{"compound": "ZrTaB4", "space_group": "Immm, no. 71", "method": "DFT-r2SCAN", "shear modulus of elasticity [GPa]": 227, "tensile modulus [GPa]": 536}
{"compound": "ScSbO3", "space_group": "R-3, no. 148", "method": "r2SCAN+rVV10", "shear modulus of elasticity [GPa]": 26, "tensile modulus [GPa]": 65}
{"compound": "Sm7Mo7O30", "space_group": "R-3", "method": "r2SCAN+U", "shear modulus of elasticity [GPa]": 62, "tensile modulus [GPa]": 162}
{"compound": "Li2Mg2GaAlN4", "space_group": "P21", "method": "r2SCAN+rVV10", "shear modulus of elasticity [GPa]": 79, "tensile modulus [GPa]": 193}